First-principles data

Within CCSD(T)//PBE0-D3(BJ), the gas-phase reaction SiMe3(OEt) → SiMe3(OH) + C2H4 (remark: not checked against measurements) is found to have a Δ‡H at 298 K (one step) of 270.3 kJ/mol.
the gas-phase reaction HCl + Si(NH2)3 → H + SiCl(NH2)3 (second reactant: a molecular model of a K centre, which is a threefold Si with an unpaired electron; surface modeled: silicon nitride) was studied in r²SCAN-D4//ωB97X-D3(BJ) (remark: not checked against measurements), where its enthalpy of activation at 298 K (doublet pathway, from separated reactants) equals 11.0 kJ/mol.
the gas-phase reaction SeF2 + NH3 → SeF(NH2) + HF was studied in r²SCAN-D4//PBE0-D3(BJ) (remark: not checked against measurements; the barrier from the reactants' complex may be much higher), where its enthalpy of activation, ΔH‡, at T = 298 K for a single step, with separated reactants as the zero of enthalpy equals 70.2 kJ/mol.
the gas-phase reaction SiCl3N(C(CH3)(NCH(CH3)2))(CH(CH3)2) → CH3CH(CH3)NC(CH3)NC(CH3)CH3 + SiHCl3 was studied in RPBE//PBE0-D3(BJ) (remark: the same calculation in ωB97M-V missed its lab check on main-group barriers), where its one-step enthalpy of activation, 298 K equals 199.3 kJ/mol.